formula  theory  band offset VBM(film) − VBM(substrate) [eV]  band offset CBM(film) − CBM(substrate) [eV]
MgF$_{2}$(100)/SrO$_{2}$(001) stack  r2SCAN+rVV10 with HSE06 band edges  -5.40  -0.48